Computed values

1. Cu6InSn (#187), +0.75% biaxial strain in the (0001) plane: r²SCAN density of states within about 0.2 eV of the Fermi energy 0.297 states/eV per atom, strain energy E_s 0.703 meV atom⁻¹, half-trace of the in-plane stress tensor (compression negative) 1.314 GPa
2. Cu2La3Sn4 (#12), -2% biaxial strain in the (100) plane: HSE density of states within about 0.2 eV of the Fermi energy 0.329 states/eV per atom, strain energy E_s 11.06 meV atom⁻¹, half-trace of the in-plane stress tensor (compression negative) -3.433 GPa
3. AlCo5Cu (#107), on the lattice of Co5NiCu: GGA-PBEsol density of states within about 0.2 eV of the Fermi energy 1.072 states/eV per atom, near-E_F spin polarization -56.68 %, largest atomic spin magnetic moment 1.607 Bohr magnetons
4. Ba2LaO6Sb (#123), on the lattice of Ba2TlSbO6: TPSS density of states within about 0.2 eV of the Fermi energy 0.179 states/eV per atom
5. CoMnTi6 (#139): rMS-RPBEl density of states within about 0.2 eV of the Fermi energy 1.133 states/eV per atom
6. Ag8Ta (#139): GGA-PBEsol density of states within about 0.2 eV of the Fermi energy 0.612 states/eV per atom, Hill-averaged shear modulus G_H 32.88 GPa, VRH Young's modulus 90.95 GPa, C11 168.4 GPa, C12 88.58 GPa, C13 128.7 GPa
7. LaNiO2 (#123): vdW-DF-cx density of states within about 0.2 eV of the Fermi energy 0.318 states/eV per atom, average Fermi velocity 4.660 10⁵ m/s, largest atomic spin magnetic moment 0.000 Bohr magnetons
8. SnW3 (#223): r²SCAN+SOC density of states within about 0.2 eV of the Fermi energy 0.515 states/eV per atom
9. MoSi2-type PdZr2: GGA-PBEsol (remark: doubtful: the cell isn't fully relaxed) density of states within about 0.2 eV of the Fermi energy 1.633 states/eV per atom, average Fermi velocity 2.363 10⁵ m/s
10. CoPtSi2Sr2 (#115), +0.8% biaxial strain in the (001) plane: SCAN density of states within about 0.2 eV of the Fermi energy 0.467 states/eV per atom
11. Ba2SnIn (Cm), -4.5% uniaxial strain along [100]: GGA-PBEsol (remark: doubtful: it relaxed to a cell whose proportions differ from the given one's by over 8%) density of states within about 0.2 eV of the Fermi energy 0.744 states/eV per atom, average Fermi velocity 3.341 10⁵ m/s, strain energy E_s 9.781 meV atom⁻¹, σ (uniaxial, tension positive) -1.482 GPa
12. CoNi2 (#12): vdW-DF2 density of states within about 0.2 eV of the Fermi energy 1.054 states/eV per atom, near-E_F spin polarization -70.95 %, largest atomic spin magnetic moment 1.595 Bohr magnetons
13. Fe5Nb4Zr (#123), at 6 GPa: r²SCAN+rVV10 density of states within about 0.2 eV of the Fermi energy 0.752 states/eV per atom, near-E_F spin polarization 46.32 %, largest atomic spin magnetic moment 1.690 Bohr magnetons
14. AlLiPdSc (#216), on the lattice of ScNiLiAl: GGA-PBEsol density of states within about 0.2 eV of the Fermi energy 0.821 states/eV per atom, average Fermi velocity 2.882 10⁵ m/s, Hill-averaged shear modulus G_H 61.92 GPa, VRH Young's modulus 162.0 GPa, C11 195.9 GPa, C12 113.5 GPa
15. MgN5Zr4 (#71), -1.5% biaxial strain in the (001) plane: HSE density of states within about 0.2 eV of the Fermi energy 0.198 states/eV per atom, strain energy E_s 9.221 meV atom⁻¹, half-trace of the in-plane stress tensor (compression negative) -8.591 GPa
16. Al5Rh4Ta (#123): GGA-PBEsol density of states within about 0.2 eV of the Fermi energy 0.305 states/eV per atom
17. AsCuNb6P (#174), +2.4% biaxial strain in the (0001) plane, other dimensions held: r²SCAN+SOC density of states within about 0.2 eV of the Fermi energy 0.849 states/eV per atom, strain energy E_s 21.71 meV atom⁻¹, half-trace of the in-plane stress tensor (compression negative) 8.358 GPa
18. As2Si2TaV (#99), +1.2% biaxial strain in the (110) plane: GGA-PBEsol density of states within about 0.2 eV of the Fermi energy 0.262 states/eV per atom, strain energy E_s 5.235 meV atom⁻¹, half-trace of the in-plane stress tensor (compression negative) 4.649 GPa
19. CoFeGa (#107): HSE density of states within about 0.2 eV of the Fermi energy 0.390 states/eV per atom, near-E_F spin polarization -49.68 %, largest atomic spin magnetic moment 3.025 Bohr magnetons
20. Co2GaIr2MgTi2 (#115): r²SCAN+rVV10 density of states within about 0.2 eV of the Fermi energy 0.317 states/eV per atom, near-E_F spin polarization 73.31 %, largest atomic spin magnetic moment 1.113 Bohr magnetons
21. AuBiSn2 (#166): r²SCAN density of states within about 0.2 eV of the Fermi energy 0.428 states/eV per atom, average Fermi velocity 10.05 10⁵ m/s, energy difference ΔE with respect to the P21/m phase 44.42 meV atom⁻¹
22. ReSSe5W2 (#8), -3% biaxial strain in the (001) plane: rev-vdW-DF2 density of states within about 0.2 eV of the Fermi energy 0.335 states/eV per atom, strain energy E_s 22.35 meV atom⁻¹, half-trace of the in-plane stress tensor (compression negative) -6.354 GPa
23. Mn3Ge (Pm-3m): WC density of states within about 0.2 eV of the Fermi energy 1.133 states/eV per atom, average Fermi velocity 1.843 10⁵ m/s, near-E_F spin polarization 63.26 %, largest atomic spin magnetic moment 1.643 Bohr magnetons, magnetocrystalline anisotropy energy E_MCA (positive favors an easy axis) 0.000 meV atom⁻¹, magnetocrystalline anisotropy constant K (K > 0 for an easy axis) 0.000 MJ/m³ [measured: Mn3Ge (D0_22, I4/mmm): magnetic anisotropy constant = 0.91 MJ/m³ (298 K); Mn3Ge (hexagonal, P63/mmc): ordered moment = 2 μB (for Mn, neutron diffraction)]
24. AuBa5Zn4 (#123), +0.75% uniaxial strain along [100]: r²SCAN+rVV10+SOC density of states within about 0.2 eV of the Fermi energy 0.853 states/eV per atom
25. Au2GaMg (#225): r²SCAN+SOC density of states within about 0.2 eV of the Fermi energy 0.268 states/eV per atom
26. Al3Cu4Ni2Pt (#156), at 16 GPa: LAK density of states within about 0.2 eV of the Fermi energy 0.334 states/eV per atom
27. ordered InP0.25Sb0.75 (#160), -2.25% uniaxial strain along [0001], other dimensions held: r²SCAN density of states within about 0.2 eV of the Fermi energy 0.039 states/eV per atom, strain energy E_s 4.921 meV atom⁻¹, σ (uniaxial, tension positive) -2.144 GPa
28. CoTa (#123), on the lattice of TaPd: OFR2 density of states within about 0.2 eV of the Fermi energy 1.292 states/eV per atom, average Fermi velocity 3.904 10⁵ m/s, largest atomic spin magnetic moment 0.005 Bohr magnetons
29. Pb2Sn2MgS5 (R3m), at 6 GPa: r²SCAN density of states within about 0.2 eV of the Fermi energy 0.029 states/eV per atom
30. NbPt (#221): r²SCAN-L density of states within about 0.2 eV of the Fermi energy 1.559 states/eV per atom, average Fermi velocity 4.244 10⁵ m/s, energy difference ΔE with respect to the Pmma phase 347.8 meV atom⁻¹
31. Ge2RuV5 (#115): HSE density of states within about 0.2 eV of the Fermi energy 0.384 states/eV per atom, Hill-averaged shear modulus G_H 121.9 GPa, VRH Young's modulus 310.6 GPa, C11 409.8 GPa, C12 146.9 GPa, C13 119.8 GPa
32. Ga2Ir2Mg (#127): rMS-RPBEl density of states within about 0.2 eV of the Fermi energy 0.247 states/eV per atom